r2SCAN+rVV10 predicts that the (110) surface of half-Heusler TiNiGe (F-43m) (11.9 Å film) has an E_vac − E_VBM of 4.35 eV.

r2SCAN+rVV10 predicts that Pb substituting for Bi in SrBi2O4 (R-3m) (1 in 8) has an energy of substitution of 1.17 eV.

OFR2 predicts that Sn₃Se₄ (#166) has a calculated E_g of 0.00 eV.

r2SCAN meta-GGA predicts that Ti₆Ta₂Mo (0001) (#147) (11.2 Å thin film) (remark: doubtful: the cells may differ in a second way, such as a distortion that only some of them made, so their differences needn't come from the stated change) has a density of states within about 0.2 eV of the Fermi energy of 1.456 states/eV per atom.

r2SCAN+D3(BJ) gives Hf-site La (La(Hf)) (next to 3 S and 3 Se) in ordered HfSSe₀.₂₅Te₀.₇₅ (#156) (1-in-12 replacement) a density of states within about 0.4 eV of the Fermi energy of 0.199 states/eV per atom.

HSE06 hybrid DFT gives Sc₄HfAl₂ (0001) (#166) (21.8 Å thin film) a calculated E_g of 0.00 eV.

LAK predicts that ordered Al₀.₆₂₅Ga₀.₃₇₅P₀.₂₅Sb₀.₇₅ (#6) (remark: doubtful: it includes the strain energy of another functional's geometry) has a formation energy per atom of -0.28 eV atom⁻¹.

rMS-RPBEl gives Ag-site Pb (Pb(Ag)) in Ag₂O₃ (#43) (1-in-12 replacement) a calculated widest band gap in the vicinity of the Fermi level of 0.638 eV and a calculated electronic gap between occupied and empty levels of 0.000 eV.